With LDA on r2SCAN+rVV10 geometries, we obtain for a free-standing (001) film of 2 cation layers cut from polar orthorhombic (Pca21) HfO2 (polar axis c, 1×2 cell, with 1 × (O²⁻ added on the positive face and O²⁻ taken off on the negative face) per 52 Å² cell, faces named by its polarization as cut) (remark: not checked against measurements; the film left that phase as it relaxed, and what it became depends on the search; rough, as the bare film leaves this phase) a reaction energy per pair of charges placed on the surfaces, relative to the clean slab (negative if favourable) of -0.490 eV.
Calculations on an isolated slab with 8 metal-atom layers built from bulk ferroelectric Pca21 ZrO2 in the (011) orientation (polarization along c, per 38 Å² cell: 4 H2O on each side, 1 H⁺ removed from the positive side and added to the negative side) with one-shot HSE06 on r2SCAN+rVV10 orbitals and geometries (remark: not checked against measurements; rough, as the bare film leaves this phase) yield a total adsorption energy E_ads of H2O per cell, referenced to the clean film (negative = exothermic) of -6.748 eV.